Computed values

crystal & space group & case & theory & result \\
\hline
Al3 Ba1 Pd2 & P6/mmm, #191 & - & r2SCAN & lattice parameter a 5.788 Å; lattice constant c 4.149 Å \\
C1 Y1 & C2/m, #12 & (010) surface, 8.7 Å film & r2SCAN & surface energy σ 1.51 J/m^2 \\